| Formula | Space group | Method | Bulk modulus B [GPa] |
|---|---|---|---|
| Sr$_2$SnBi$_2$ | Cmc2$_1$, No. 36 | PET-OMat-S (machine-learned potential) | 27 |
| CaAlSnH | P3m1 | PET-OMat-S+D3(BJ) (machine-learned potential) | 46 |
| MnCo$_4$Pd | P2/m, No. 10 | PBEsol | 193 |
| Sn5Se3Te2 | C2/m | PET-OMAD-S (machine-learned potential) | 48 |
| ScRhFeCd | F-43m | PET-OMat-S (machine-learned potential) | 118 |
| Ag$_3$PS$_4$ | P$\bar{4}$3m, No. 215 | PBEsol | 66 |
| PbTaNbO$_6$ | Cm, No. 8 | PBEsol | 95 |
| RbBa$_2$O$_6$At | R$\bar{3}$, No. 148 | PBEsol | 50 |